DFT results

We ran r2SCAN+U+rVV10 on NbCuO₃ (C2/m) and found that its net spin moment is 0.00 μB per atom.